With PBEsol on HSE06 geometries, we obtain for indium incorporated on the tin sublattice (In$_{\mathrm{Sn}}$) in cassiterite (O$_{2}$Sn) (charge 0, spin 1/2, about Cs symmetry, nucleus: Sn with 6 O at 2.01 to 2.17 Å, 2.17 Å from the atom with the most spin) (remark: the isotropic part lacks core polarization) an isotropic ¹¹⁹Sn hyperfine coupling constant A$_{iso}$ of 123 MHz and a ¹¹⁹Sn dipolar hyperfine coupling T (A∥ = a$_{iso}$ + 2T) of 3.02 MHz.